Computed values

ordered Mg$_{0.5}$Zn$_{0.5}$O [R3m, #160], +3.6% equibiaxial strain in (10$\bar{1}$0) by DFT-LDA -> strain energy per atom 16.70 meV per atom, average in-plane stress (tensile positive) 6.379 GPa
BaMgZrSe$_{4}$ [P4/nbm, #125], ε$_{biax}$ = +2.4% in the (001) plane, all other strains zero by r2SCAN meta-GGA -> strain energy per atom 6.129 meV per atom, average in-plane stress (tensile positive) 1.188 GPa